Computed values

Crystal  Space group  System  Theory  Remark  Result
TiWC(11-20) surface  P3m1, trigonal  slab thickness = 7.5 Å  LDA  doubtful: it includes the strain energy of another functional's geometry  surface energy 3.8 J/m2
YAg3AuIn  R3m, rhombohedral  -  PBEsol  doubtful: it includes the strain energy of another functional's geometry  energy of formation -0.3 eV/atom
Bi3SbSe3Te3  -  neutral tellurium-site vacancy (next to 5 Bi and 1 Sb) in a sheet, supercell size: 20 atoms  PBEsol  doubtful  work function 4.9 eV
Al6PAs2Sb3  P3m1, trigonal  neutral antisite antimony on the aluminum sublattice (site 4 of 6), supercell size: 48 atoms  PBEsol  -  mean outward shift of the defect site's first shell of neighbours 0.219 Å; largest shift of a host atom 0.252 Å
Ge4SSeTe2(010) surface  Cm, monoclinic  slab thickness = 8.0 Å  PBE  -  computed smallest direct gap 0.785 eV
ZrTe2 (zirconium ditelluride)  P-3m1, trigonal  two-dimensional crystal, 1-layer  LDA  -  density of states within about 0.2 eV of the Fermi level 0.348 states/eV per atom
ScGe2SbSe5  P3m1  sheet, 1 layer  HSE06  -  computed band gap 1.0 eV
InGaP2  Pmn2_1, orthorhombic  neutral antisite gallium on the phosphorus sublattice (next to 3 Ga and 1 In), 32-atom supercell at -2.25% equibiaxial strain parallel to (001), pure elements as reservoirs  PBE  -  defect formation energy 2.3 eV